## La6Co2N (C2/m), (110) surface, 7.5 Å film
r²SCAN+rVV10+SOC results
vacuum work function: 2.61 eV

## YNi₄ZnSn₂ (#166), (11-20) face, d_slab = 4.2 Å
HSE06 results
vacuum work function: 4.23 eV

## Cu3Au-type MgPt₃, (111) face, d_slab = 4.5 Å
r²SCAN+SOC results
vacuum work function: 4.85 eV

## PdSn4 (P4/nbm), (101) surface, 8.5 Å film
v2-sregTM results
vacuum work function: 4.23 eV

## ZrTiSi4 (P-1), (010) surface, 10.0 Å film
PBEsol results
vacuum work function: 3.91 eV

## LaTiNi2Ge2 (P-3m1), (11-20) surface, 4.1 Å film
TASK results
vacuum work function: 3.31 eV

## Hf₄VN₄ (#87), (100) face, d_slab = 13.8 Å
PBEsol results
vacuum work function: 2.67 eV

## La₃Ga₂Ge₄ (#12), (110) face, d_slab = 12.0 Å
PBEsol results
vacuum work function: 3.60 eV